crystal, space group, case, theory, remark, result
SrBi2Al2O7, #155, "V_O^{0} center (2-fold site), 48 atoms/cell", HSE06, -, calculated maximum gap around the Fermi energy 2.580 eV; calculated occupied-unoccupied gap 2.580 eV
ScTaCo2Bi2, #31, "(110) surface, 7.7 Å thick layer", r²SCAN+rVV10, -, specific surface energy 2.01 J/m2
Ca2Cu3InGa4, #115, "Pb_In center, 1-in-4 replacement", r2SCAN, -, DOS near EF (about ±0.4 eV) 0.355 states/eV per atom
NaAgPbSe2, P2/c, -, SevenNet-l3i5 (machine-learned potential), -, isotropic shear modulus μ (Hill approximation) 7.69 GPa; Hill Young's modulus EH 20.35 GPa; highest zone-center phonon frequency of the computed cell 254.1 1/cm; Hill-averaged Poisson ratio 0.323; vL (polycrystal) 2.266 km s⁻¹; aggregate shear-wave velocity VS 1.159 km s⁻¹
L21 ErAg2In, -, -, PBEsol, -, DOS near EF (about ±0.2 eV) 2.219 states/eV per atom; spin polarisation of the electronic states near the Fermi level -80.49 %; highest spin magnetic moment among all atomic sites 2.535 μB
AuCoO2, #194, "Co_Au^{0} center, 32 atoms/cell", r2SCAN, -, total spin magnetic moment of the cell 2 μB
Ta2WSe2Te4, P3m1, "neutral Ta-on-Te antisite (site 3 of 4), 36-atom cell, from the pure elements", r2SCAN, doubtful: it includes the strain energy of another functional's geometry, ΔEf 2.52 eV
Mg7CuO8, P4/mmm, "neutral Mg vacancy (site 3 of 4), 32-atom cell, from the pure elements", LAK, doubtful: it includes the strain energy of another functional's geometry, ΔEf 7.06 eV